rhombohedral Hf₄TaC₅ in R3̄m, no. 166, neutral vacant carbon site (site 1 of 3), 30-atom cell, from the pure elements by OFR2 (remark: doubtful: it includes the strain energy of another functional's geometry) -> formation energy 1.71 eV
CoRuP2 in P21/m, neutral P-on-Co antisite, 32-atom cell, from the pure elements by DFT-r2SCAN -> formation energy 2.89 eV
hexagonal Zr₂TiNbN₄ in P6̄m2, no. 187, neutral vacant nitrogen site (7-fold site), 72-atom cell, from the pure elements by DFT-HSE06 (remark: doubtful: it includes the strain energy of another functional's geometry) -> formation energy 2.65 eV
HfTiAl4 in F-43m, neutral Ti vacancy, 48-atom cell, from the pure elements by r²SCAN+SOC -> formation energy 2.88 eV
monoclinic Ti₂Pt₂Se₇Te in Pm, no. 6, neutral vacant selenium site (site 6 of 7), 24-atom cell, from the pure elements by rVV10 -> formation energy 1.63 eV
Y3TiGa12 in P4/mmm, neutral N interstitial, 32-atom cell, from the pure elements by SevenNet-l3i5 (machine-learned potential) -> formation energy -0.14 eV
Fe14CoPt in Pm-3m, neutral Fe vacancy (site 2 of 3), 32-atom cell, from the pure elements by DFT-r2SCAN -> formation energy 2.15 eV
rhombohedral Nb₃Mo₃SnGe in R3, no. 146, neutral nitrogen in an interstitial position, 32-atom cell, from the pure elements by r²SCAN+SOC (remark: doubtful: it includes the strain energy of another functional's geometry) -> formation energy 0.70 eV